DFT results

The (100) surface of orthorhombic La$_3$GeS$_2$ (space group #71) (t$_{film}$ = 8.5 Å) was studied in DFT-PBEsol, where its calculated VBM–CBM gap equals 0.00 eV.
Within DFT-PBEsol, FeRuRh8Ni2 (space group Cm) is found to have an E$_{form}$ of 0.04 eV/atom.
Within optB88-vdW, a substitutional Al impurity at the Mg site (AlMg) (site 3 of 3) in monoclinic Mg$_5$In (space group #12) (substituted fraction x = 1/45) (remark: doubtful: it includes the strain energy of another functional's geometry) is found to have an energy of substitution of 0.14 eV.
Within DFT (r2SCAN), a substitutional vanadium impurity at the Ti site (next to 3 C) in trigonal Ti$_4$Ga$_2$CN (space group #164) (substituted fraction x = 1/16) is found to have an energy of substitution of 0.51 eV.